acetylacetone (enol) adsorbed on dried amorphous SiO2, with strained, exposed Si and 1.4 free OH per nm², coverage 0.69 per nm², intact by RPA+rSE@PBEsol//r2SCAN+rVV10 (remark: this method missed its lab check; one small patch, and a learned potential made the glass; the surface is metastable, as it has a lower form; at best metastable, as a reacted form is lower in r2SCAN+rVV10) => E_slab+ads − E_slab − E_ads,free -1.72 eV